First-principles data

rev-vdW-DF2 run on OOH adsorbed on Rh(111) precovered with 11.9 O per nm², 1.01 nm² cell (remark: the layer rearranges into a higher form than its reference, and a lower one may exist; an adsorbed state may be short-lived) finished: shortest bond from adsorbate O to surface Rh = 2.08 Å, O-O bond length within the adsorbate = 1.46 Å, O-H bond length within the adsorbate = 0.98 Å